Computed values

Calculations on MoPdSe₄ (space group #14) with LDA yield a density of states N(E) averaged over approximately EF ± 0.4 eV of 0.601 states/eV per atom.